Within r2SCAN+rVV10, CF₃/α-cristobalite SiO₂(101), single-silanol density 4.9 nm⁻² (undissociated, 0.61 molecules/nm²) (remark: this method missed its lab check; at best metastable, as a reacted form is lower in r2SCAN+rVV10) is found to have an electronic adsorption energy ΔE_ads, exothermic negative of -0.28 eV. CF2 adsorbed on aminated monoclinic HfO2(001), with 3.8 bridging NH2 and 3.8 bridging OH per nm² (coverage 0.95 per nm², intact) was studied in RPBE-D3//r2SCAN+rVV10 (remark: not checked against measurements; the surface is metastable, as it has a lower form; at best metastable, as a reacted form is lower in r2SCAN+rVV10; a bond of the surface opens), where its electronic adsorption energy ΔE_ads, exothermic negative equals -1.22 eV. AlMe2Cl adsorbed on bare Al(111) (coverage 0.91 per nm², intact) was studied in RPA@PBEsol//r2SCAN+rVV10 (remark: not checked against measurements; counts from the monomer, though the vapour can be largely dimers), where its electronic adsorption energy ΔE_ads, exothermic negative equals -0.58 eV. SiH₂I₂ on unpassivated, bare Cu(111) (undissociated, 1.14 molecules/nm²) was studied in r2SCAN+rVV10 (remark: this method missed its lab check; partly dissociated, with a bond stretched by over 18%; at best metastable, as a reacted form is lower in r2SCAN+rVV10), where its electronic adsorption energy ΔE_ads, exothermic negative equals -2.56 eV.